First-principles data

WC gives Mg4SiGe [P4/mmm] a Voigt–Reuss–Hill shear modulus of 47.31 GPa, a Hill-averaged Young's modulus of 111.5 GPa, a mixing enthalpy with respect to Fm-3m Mg₂Ge and Fm-3m Mg₂Si of 0.071 meV atom⁻¹, a Voigt-Reuss-Hill Poisson ratio ν_VRH of 0.178, a longitudinal acoustic velocity (polycrystalline average) of 6.896 km s⁻¹ and a transverse acoustic velocity vT in polycrystalline form of 4.317 km s⁻¹.

DFT-PBE gives Nb3W [Fm-3m] a N(E) within ~0.4 eV of EF of 1.046 states/eV per atom, a highest Γ-point phonon frequency of the simulation cell of 228.2 cm^-1 and a mixing energy relative to Nb and W in the Im-3m structure of -27.03 meV atom⁻¹.

DFT-PBE gives 3C-AlN a computed widest DOS gap near the Fermi level EF of 3.299 eV and a computed HOMO-LUMO gap of 3.299 eV. Experimentally, it has a band gap of 5.34 eV (zinc blende, indirect).

PBE+D3(BJ) gives a neutral vacant tellurium site (site 1 of 2) in Hg₃SeTe₂ [P3m1] (24-atom host supercell, chemical potentials taken from the elemental phases) an E_f of 2.35 eV.